Crystal; System; Method; Remark; Magnetic moment of the Ni impurity [μ_B]
Ni at the Σ5 (001) twist grain boundary in fcc Rh; substituting for Rh, 1.38 solute atoms per nm²; DFT-PBEsol; the functionals differ on the solute's moment; 0.00